First-principles data

Hf8Ni4N (Imma), (031) surface, no spin by r2SCAN => surface energy 2.27 J/m2
La2MgFeO6 (C2/m) by r2SCAN => shear modulus 71 GPa, Young's modulus 185 GPa
SrZr(BO3)2 (R-3) by r²SCAN+rVV10 => volume 12.1 Å³/atom
ordered Ba0.5Sr0.5O (10-14) (R-3m) by r2SCAN => ionization energy 3.50 eV
Sc3C (C2/m) by r2SCAN => volume 19.6 Å³/atom
CdIn2GeN4 (I-42m) by AMSET without the carriers' screening of phonons (r²SCAN's bands fitted to HSE06's, with spin-orbit coupling) => share of polar phonons in the pure crystal's scattering of holes at 300 K 82 %, ratio of the best axis's peak power factor with holes at 300 K by AMSET to the worst axis's at that doping 1.4, peak power factor with holes at 300 K by AMSET along the best axis 20.1 μW/(cm K²), conductivity with 10¹⁹ holes per cm³ at 300 K by AMSET 54 S/cm, mobility with 10¹⁹ holes per cm³ at 300 K by AMSET 34 cm²/(V s)
SrCaPrSbO6 (P-1) by Meep, on r²SCAN with the gap of HSE06 => wire-grid extinction ratio at 193 nm 9.6 dB, wire-grid transmittance at 193 nm 49 %
Ba2CaGe2N2 (3 0 -1) (P21/m) by r2SCAN => surface energy 0.67 J/m2
ordered ScIn0.5Al0.5 (Fm-3m) by r2SCAN => root-mean-square Fermi velocity 4.30 10⁵ m/s
Ba2Fe2As4O11 (I4/mcm) by r²SCAN+U => net moment 0.00 μB/atom
Cu2Ga2Te3S (C2) by r²SCAN+rVV10 => net moment 0.00 μB/atom
LaYPd4 (Cmcm) by r2SCAN => theoretical band gap 0.00 eV